Computed values

## Bi₆AuZr₁₀ (P3̄1m, No. 162)
DFT-r2SCAN results
unscreened free-electron (Drude) plasma energy: 2.29 eV
minimum unscreened plasma energy over polarizations: 1.89 eV
lowest plasmon frequency: 16.51 eV
absorptance averaged over the solar spectrum in the opaque limit: 46 %
daylight transmission at 10 nm thickness: 27 %
width of the hyperbolic region: 0.00 eV

## TiAl3-type Pd3Tl (I4/mmm)
DFT-r2SCAN results
unscreened free-electron (Drude) plasma energy: 5.75 eV
minimum unscreened plasma energy over polarizations: 5.50 eV
LSPR quality factor −ε′/ε″ (λ = 633 nm): 0.44
absorptance averaged over the solar spectrum in the opaque limit: 37 %
daylight transmission at 10 nm thickness: 26 %
width of the hyperbolic region: 0.00 eV